First-principles data

Formula	Space group	Method	Result
Li2Hg3PbBi4	P4/mmm	r2SCAN meta-GGA	density 10.26 g cm⁻³; formation energy with respect to competing phases 63 meV per atom; atomization energy per atom 1.76 eV/atom; DOS at the Fermi level 0.42 per eV per atom
InSnF3	P4/nmm	r2SCAN meta-GGA	density 4.92 g cm⁻³; atomization energy per atom 3.78 eV/atom